Computed values

| crystal | space group | functional | remark | undoped conductivity over relaxation time (600 K) [×10¹⁸ per Ω m s] | undoped conductivity over relaxation time (900 K) [×10¹⁸ per Ω m s] |
|---|---|---|---|---|---|
| Ca3Si2P4 | P21/c | r2SCAN + SOC | The undoped crystal's own electrons and holes change the coefficient by 10 μV/K or more up to 10¹⁸ per cm³ at 900 K, and the second set's often at heavier doping and lower temperature too. Those values hang on the gap, and on giving electrons and holes the same relaxation time. r2SCAN usually makes a gap too narrow. HSE06 gives these bands a gap of 1.52 eV | 0.00011 | 0.0075 |